First-principles data

crystal; space group; case; method; ionization energy [eV]
Ga4N3As(010) surface; Cm, monoclinic; thickness t = 8.4 Å; HSE06; 5.4